DFT results

Sm-doped monoclinic ZrO2 (P21/c) with Sm on 18.8% of cation sites and charge-compensating vacancies on 4.69% of O sites, 0 GPa, Zr26Sm6O61 quasirandom supercell, single configuration
functional: r2SCAN+rVV10
mean Born effective charge of Sm: 4.03 e
mean Born effective charge of Zr: 5.21 e
mean Born effective charge of O: -2.62 e

hydroxyl-terminated MgO(111) with 13.1 bridging OH groups per square nanometer, N atom (in C6H6N; bonded to H and C, and to 3 Mg of the surface; donating 2 H bonds to O) of the adsorbed product of the step OH* + aniline → NHPh* + H2O, adsorbate coverage of 1.09 per nm²
functional: r2SCAN+rVV10
remark: the product may have lower forms
bond length N-H: 1.02 Å
bond length N-C: 1.38 Å
shortest bond length N-Mg (to the surface): 2.25 Å
longest bond length N-Mg (to the surface): 2.28 Å
shortest hydrogen-bond length from H to its acceptor (donated to O): 2.11 Å
height above the adsorbate-free surface's top heavy atom: 0.4 Å

diamond C(111):H surface (one H per top-layer C), band of the C-H stretch of CH bonded to three C (5 modes per cell) at the reacting site before the step C-H* + MoO2Cl2 → C-MoO2Cl* + HCl, supercell cross-section 0.9 nm²
functional: PBEsol
harmonic wavenumber (intensity-weighted mean): 2866 cm-1

polar Pca2₁ phase of Hf0.5Zr0.5O2 doped with N on 3.12% of anion sites and compensated by vacancies on 1.56% of O sites, zero stress, single Hf16Zr16O61N2 SQS, homogeneous polarization switching via the tetragonal phase
functional: HSE06 on r2SCAN+rVV10 geometries
calculated band gap (at the transition state): 4.82 eV

AuAl in P21/m, Cl_i, beta = 92°
functional: LAK + defect scattering theory
remark: not checked against measurements; a host atom left its site as it relaxed; may depend on the cell's size
residual resistivity in the dilute limit (averaged over directions): 27.1 μΩ cm per at.%

bare Mo(110) slab, reaction Mo(CO)6 → Mo(CO)5* + CO* at a full inhibitor layer of (dimethylamino)trimethylsilane (bound by SiMe3(NMe2) → SiC5H14N* + ½ H2; 2.0 per nm²), 1.54 nm² supercell, gas pressure 10 Pa
functional: transition-state theory on rev-vdW-DF2//r2SCAN+rVV10
remark: not checked against measurements; from a constrained structure, not a true saddle; the inhibitors move aside, over an unknown barrier; the rate leaves out the wait in a deeper state, so may be far too fast; the top may be a constrained point on the way into the layer; with estimated vibrations
log10 of the reverse rate constant in s⁻¹ (250 °C): -26.1
log10 of the reaction probability per collision (250 °C): -11.4

α-cristobalite SiO2(101) with 4.9 single silanols per nm², reaction O-Hf(NEtMe)3* + tBuOH → O-Hf(NEtMe)2(OtBu)* + HNEtMe (co-reactant's ligand exchange; following O-H* + Hf(NEtMe)4 → O-Hf(NEtMe)3* + HNEtMe; the grafted Hf is bonded to one O and one OH of the surface), 1.63 nm² cell
functional: ωB97M-V//r2SCAN+rVV10
remark: r2SCAN+rVV10 missed its lab check on barriers; a higher saddle may lie on the way; a lower path may exist
activation barrier (from the adsorbed state): 0.76 eV
transition-state energy (relative to the separated reactants): -0.15 eV
reverse barrier (from the adsorbed products): 1.21 eV
overall barrier (largest rise from any state to a later one, desorption included): 0.85 eV

Si dangling bond back-bonded to two N and one O near the Si2N2O/Si(001) interface, 3.4 Å into the amorphous Si2N2O from interface 2, total charge 0, reaction: Si-F + H2O → Si-OH + HF
functional: RPBE
remark: one path at one site in one model; the end differs between HSE06 and r2SCAN; not checked against measurements
energy of the final state relative to the neutral passivated site alone and H2O in the gas: 2.62 eV

Ge in Fd-3m, (111)[11-2] shear at a constant hydrostatic pressure of 4 GPa, other stress components relaxed, stress and strain relative to the hydrostatic state
functional: r2SCAN
strain normal to the plane (at 1.4% shear strain): 0.0 %
strain normal to the plane (at 3.5% shear strain): 0.0 %
strain normal to the plane (at 7% shear strain): 0.1 %
strain normal to the plane (at 10.5% shear strain): 0.2 %
strain normal to the plane (at 14% shear strain): 0.3 %
strain normal to the plane (at 17.5% shear strain): 0.3 %

amorphous InGaZnO_x (In/Ga/Zn molar ratio 2/1/3), O atom (bonded to 1 In, 1 Ga and 2 Zn; 2.79 Å from the defect) at an O vacancy holding two H (charge 0; as two H on metals; the missing O was bonded to 1 In, 1 Ga and 2 Zn; nearest metals Ga at 1.9 Å, Zn at 2.1 Å, Zn at 2.1 Å, In at 2.4 Å and Zn at 3.3 Å)
functional: r2SCAN
remark: not checked against measurements; a learned potential made the glass; with the core hole its sign may differ
initial-state O 1s binding-energy shift (relative to its element's mean in the defect-free film): 0.64 eV
initial-state O 1s binding-energy shift (relative to the same atom without the defect): 0.16 eV

second saddle point on the path by which water, aided by H3PO4, cleaves the Si–N bond of the silicon nitride model compound Si(NHSiH3)3-NH2 in aqueous solution, 3 further explicit waters, etchant at 1 mol/L, associative path; at this point: 2 H transfers
functional: ωB97M-V/SMD//B3LYP-D4
Si-N Wiberg bond order (bond to the leaving group): 0.41
intrinsic atomic orbital charge on the central Si: 1.70 e
intrinsic atomic orbital charge on the leaving N: -0.76 e

electron-induced heterolytic cleavage SiClBr2 → SiClBr⁺ + Br⁻ in the gas phase
functional: r2SCAN-D4//ωB97X-D3(BJ)
remark: not checked against measurements
thermochemical threshold energy at 0 K: 8.31 eV

AlH3/W(110) adsorption system
functional: detailed balance with unit sticking on rev-vdW-DF2
remark: this method missed its lab check on binding energies
log10 of the desorption rate constant in s⁻¹ (200 °C): -20.2
log10 of the desorption rate constant in s⁻¹ (300 °C): -14.0
log10 of the desorption rate constant in s⁻¹ (400 °C): -9.6

Cl-covered GaAs(110) at a coverage of 3.0 Cl atoms/nm², starting from the clean surface, 1.35 nm^2 surface supercell
functional: r2SCAN+rVV10
remark: a rebuilt layer, which a real surface needn't reach
mean Bader charge before the modification (surface Ga bonded to 1 Cl of the added atoms): 0.69 e
mean Bader charge after the modification (surface Ga bonded to 1 Cl of the added atoms): 0.90 e
mean length of the intact back bonds to As before the modification (surface Ga bonded to 1 Cl of the added atoms): 2.431 Å
mean length of the intact back bonds to As after the modification (surface Ga bonded to 1 Cl of the added atoms): 2.502 Å

Rh in Fm-3m
functional: rev-vdW-DF2
cohesive energy: 6.11 eV/atom
experiment: cohesive energy 556.5 kJ/mol (heat of atomisation)

Lu3Ni7B2 in P63/mmc, crystal structure from r2SCAN
functional: HSE06
ballistic conductance per area (across the (0001) plane): 0.504 ×10¹⁵ S/m²
ballistic conductance per area (across the (10-10) plane): 0.301 ×10¹⁵ S/m²
ballistic conductance per area (across the (11-20) plane): 0.304 ×10¹⁵ S/m²
ballistic conductance per area (across the (10-11) plane): 0.333 ×10¹⁵ S/m²

ligand exchange [Ru(C2H4NO2)(H2O)4]²⁺ + C2H4NO2⁻ ⇄ [Ru(C2H4NO2)2(H2O)2]⁺ + 2 H2O in aqueous medium, ligand, in any protonation state: glycinate
functional: ωB97M-V/SMD//B3LYP-D4 with 12 explicit outer waters
remark: this method missed its lab check; the method's mean absolute error on like measurements is 1.8 log units
log10 of the binding constant at 25 °C: 14.5
standard Gibbs energy of reaction at 25 °C: -83.0 kJ/mol

interstitial hydrogen in amorphous indium gallium zinc oxide (In:Ga:Zn = 5:1:3), sample #1, 168 atoms
functional: r2SCAN + transition-state theory
remark: a learned potential made the glass; the activation energy is too high, to judge by measurements
log10 of the defect's diffusivity in cm²/s (charge +1, at 100 °C): -16.2
log10 of the defect's diffusivity in cm²/s (charge +1, at 200 °C): -13.1
log10 of the defect's diffusivity in cm²/s (charge +1, at 300 °C): -11.0
log10 of the defect's diffusivity in cm²/s (charge +1, at 400 °C): -9.6

amorphous organosilicate dielectric (SiCOH) averaging 0.67 methyl groups per silicon atom (simulated as Si27C18O45H54), reaction Si-O + H2O → Si-OH + H-O of one molecule with one Si-O bond, representative scissile bond of 1.61 Å, attacked Si center 4-fold coordinated by O, departing O 2-fold by Si with a bond angle of 145°
functional: PBE0-D3(BJ) on r2SCAN+rVV10 geometries
remark: the glass is a bond-switching model
calculated gap of the cell at Γ (before the molecule comes): 7.88 eV
calculated gap of the cell at Γ (with the molecule beside it, before it reacts): 7.87 eV
calculated gap of the cell at Γ (at the transition state): 7.86 eV
calculated gap of the cell at Γ (in the product): 7.90 eV

cuprite (Cu2O), H_i–v_O complex, charge +1, D2d but nearly Td symmetry, local vibrational mode: the highest of 2, 2-fold degenerate
functional: RPBE at r2SCAN's lattice
remark: the H fills the vacancy
harmonic wavenumber (72-site cell, one k-point): 1329 cm-1

OH-terminated amorphous HfO2 (6.7 OH nm⁻²), reaction O-H* + Hf(MeCp)2Me2 → O-Hf(MeCp)Me2* + MeCpH (Hf(MeCp)2Me2 = dimethylbis(methylcyclopentadienyl)hafnium) at a full inhibitor layer of bis(dimethylamino)dimethylsilane (bound by SiMe2(NMe2)2 + H* → SiC4H12N* + C2H7N; 1.7 per nm²), 1.19 nm² supercell, gas pressure 10 Pa
functional: transition-state theory on rev-vdW-DF2//r2SCAN+rVV10
remark: not checked against measurements; a higher saddle may lie on the way; a surface atom is drawn up, over an unknown barrier; an unconfirmed saddle; crowded by its periodic images; one patch of a glass that a learned potential made; with estimated vibrations
log10 of the rate constant of the reaction from the adsorbed state in s⁻¹ (250 °C): -18.6

chlorine abstraction from CpTiCl3* by Al(CH3)2* yielding CpTiCl2* and Al(CH3)2Cl* on the Al-terminated (110) surface of Al3Ti
functional: r2SCAN+rVV10//rev-vdW-DF2
remark: this method puts whole depositions too far uphill; may include the slab's own magnetism; an adsorbate has partly split
reaction energy (each species adsorbed separately): -0.77 eV

a single Ir adatom on Si(111), with one F on each top Si atom
functional: PBEsol
remark: the same calculation in r2SCAN+rVV10 missed its lab check on metal adatoms; it lies within the top layers, so is no ordinary adatom; an idealized termination
adsorption energy from the free atom (negative if bound): -7.016 eV

gas-phase electron-impact dissociative ionization OsF + e⁻ → F⁺ + Os + 2e⁻
functional: CCSD(T)//ωB97X-D3(BJ)
remark: not checked against measurements; includes a large, rough spin-orbit shift
thermochemical threshold energy at 0 K: 21.57 eV